DFT results

r2SCAN+rVV10 gives a neutral Te monovacancy in ordered Cd0.25Zn0.75Te (space group I-42m) (in the tellurium-rich limit) an E_f of 3.1 eV.
DFT (r2SCAN) gives Al3 Mo7 N12 (space group P312) a V/N of 10 A^3/atom.
r2SCAN+rVV10 predicts that F1 Na3 Te1 (space group Pm-3m) has a net magnetic moment μ of 0.0 μ_B/atom.
DFT (PBEsol) gives Au4 Cs1 Mg2 (space group P4/mmm) a net magnetic moment μ of 0.0 μ_B/atom.
r2SCAN+rVV10 predicts that S4 Si1 Sr2 (space group P2_1/m) has an incompressibility of 42 GPa.
hybrid DFT (HSE06) gives Ba5 I2 O9 Ru2 (space group P6_3mc) a computed smallest valence-to-conduction band separation at the same k-point of 2.56 eV.
DFT (r2SCAN) gives B4 Mn1 Sc1 (space group Pbam) a net magnetic moment μ of 0.0 μ_B/atom.
DFT (r2SCAN) gives Nb1 O1 Zr3 (space group Pm-3m) a net magnetic moment μ of 0.0 μ_B/atom.
DFT (r2SCAN) predicts that the (01-18) face of Pb1 Sn1 Sr2 Te4 (space group R-3m) has a valence band maximum below the vacuum level of 4.5 eV.
DD-RSH-CAM with spin-orbit coupling gives P8 Sn5 Zn2 (space group P-42m) a computed E_gap of 1.3 eV.
r2SCAN, with faces that a learned potential relaxed and DFT didn't gives In2 N2 Sc3 (space group R-3m) an energy of formation of a 5 nm nanocrystal based on surface slabs optimised with an ML potential instead of DFT of -1.208 eV/atom.
r2SCAN+U predicts that Sr6Mn2Fe2O13 (space group P4/mmm) has a max. atomic moment of 3.72 μ_B, a spontaneous magnetization of 0.00 T and an energy advantage of parallel spin alignment over the best alternative arrangement of -91 meV per magnetic atom.
NEVPT2 gives MgMo2O7 (space group Pa-3) a position of the ³T_2(³F) band of Ni²⁺ of 1.05 eV, a ³T1(F) crystal-field transition energy of divalent nickel of 1.77 eV and a Ni²⁺ ³A_2 → ³T_1(P) transition energy of 3.39 eV.
HSE06, as a correction to r2SCAN gives the (0001) face of A-type yttria (space group P-3m1) a HSE06 electron affinity of 1.39 eV and a HSE06 ionization potential of 7.13 eV. Experiment gives Y2O3 (Ia-3) an electron affinity of 1.84 eV.
DFT (r2SCAN) gives the (010) surface of GaAl3O6 (space group P21) a surface energy γ of 1.6 J/m^2.
r2SCANh gives Mg24 N15 P1 (space group R-3) a computed E_gap of 2.5 eV.
r2SCAN+rVV10, against HSE06's band edges gives Na on the Cd site in Be3 Cd4 S8 Zn1 (space group C2) a depth of the impurity acceptor level above the top of the valence band of 0.41 eV and a trap depth of the deepest defect level, relative to the nearest band edge of 0.41 eV.
DFT (r2SCAN) predicts that Ag2 Lu4 Na3 O10 Y1 (space group P-3m1) has a V/N of 14 A^3/atom.
r2SCAN+rVV10 predicts that Be3 H1 N2 O3 Re1 (space group Pm) has a V/N of 8 A^3/atom.
DFT (r2SCAN) predicts that the (10-12) face of As12 Ca12 Cu11 Rh1 (space group P-62m) has a surface energy γ of 1.1 J/m^2.
r2SCAN+U predicts that V5O12 (space group C2) (remark: the magnetic order is undecided) has a net magnetic moment μ of 0.1 μ_B/atom.
r2SCAN+rVV10 predicts that B2 I1 N3 Sr2 (space group P2_1) has an incompressibility of 29 GPa.
r2SCAN+D4 predicts that neodymium dioxymonocyanamide (Nd2O2(CN2)) (space group P-3m1) has a V/N of 16 A^3/atom.
DFT (r2SCAN) predicts that B2 O5 Si1 (space group P2_12_12_1) has a formation energy per atom of -2.6 eV/atom.
DFT (r2SCAN) gives the (111) face of Ag1 Nb3 (space group Pm-3n) a surface energy γ of 2.1 J/m^2.
r2SCAN+D4 gives tungstenite (tungsten disulphide) (space group P6_3/mmc) a net magnetic moment μ of 0.0 μ_B/atom.
hybrid DFT (HSE06) predicts that Al1 Sc2 Se4 Si1 (space group P-3m1) has a V/N of 26 A^3/atom.
DFT (r2SCAN) predicts that the (001) face of ordered OsTe1.5Se0.5 (space group P2_1) has a surface energy γ of 1.0 J/m^2.
DFT (r2SCAN) gives WNiPt (space group P21/m) a computed E_gap of 0.0 eV.
DFT (r2SCAN) predicts that CmSiO4 (space group I4_1/amd) has a modulus of rigidity (G) of 60 GPa and a Young's modulus E of 157 GPa.
DFT (r2SCAN) gives La9 O26 Si6 (space group P3) (remark: the magnetic order is undecided) a max. atomic moment of 0.65 μ_B, a spontaneous magnetization of 0.02 T and an energy advantage of parallel spin alignment over the best alternative arrangement of 0.0 meV per magnetic atom.
DFT (r2SCAN) predicts that the (0001) face of Hf3 Sc2 Si3 (space group P6_3/mcm) has an E_vac − E_F of 3.1 eV.